DFT results

| Formula | Space group | Case | Theory | Specific surface energy [J/m2] |
|---|---|---|---|---|
| Ba4Bi2S (barium bismuth sulfide) | C2/m | (110) facet, 8.9 Å film | PET-OMat-S+D3(BJ) (machine-learned potential) | 0.48 |
| Tl2GeF6 (11-20) | P-3m1 | 5.8 Å film | r2SCAN | 0.24 |
| V3PdCu intermetallic | I4mm | (110) facet, 4.2 Å film | PBEsol | 2.30 |
| PdNiSn4 | P4/mmm | (101) surface, 7.3 Å film | PBEsol | 0.68 |